{"formula": "Ge1 O16 Sn3 Zn8", "sg": "Cm, #8", "xc": "r2SCAN+D3(BJ)", "volume [Å³ per atom]": 11.3}